First-principles data

Ba6In7O16 in I-43d, (100) surface by DFT (r2SCAN) → r2SCAN energy change on adsorption of CH4 without dissociation -0.24 eV
Cu2Al2Te3Se in C2, (101) surface by DFT (r2SCAN) → r2SCAN energy change on adsorption of CH4 without dissociation -0.07 eV
CaTi2N3 in Immm, (010) surface by DFT (r2SCAN) → r2SCAN energy change on adsorption of CH4 without dissociation -0.15 eV
CaCu4Sn2 in I4/mcm, (100) surface by DFT (r2SCAN) → r2SCAN energy change on adsorption of CH4 without dissociation -0.23 eV
Ga2TeSe2 in I41md, (110) surface by DFT (r2SCAN) → r2SCAN energy change on adsorption of CH4 without dissociation -0.08 eV
Y12Ni6Sn in Im-3, (111) surface by DFT (r2SCAN) → r2SCAN energy change on adsorption of CH4 without dissociation -0.18 eV
Sc2Ir2Al in Immm, (001) surface by DFT (r2SCAN) → r2SCAN energy change on adsorption of CH4 without dissociation -0.17 eV
Ba2Zr2O5 in P4/mmm, (001) surface by DFT (r2SCAN) → r2SCAN energy change on adsorption of CH4 without dissociation -0.11 eV
HfTiC2 in R-3m, (10-14) surface by DFT (r2SCAN) → r2SCAN energy change on adsorption of CH4 without dissociation -0.13 eV